Simulation summary

compound  symmetry  case  functional  remark  density of states within about 0.2 eV of the Fermi energy [states/eV per atom]
RuPdGeSi  P21  -  DFT-r2SCAN  -  0.132
Fe  Fm-3m  (110) surface, 10.8 Å film  r2SCAN+rVV10  doubtful  1.673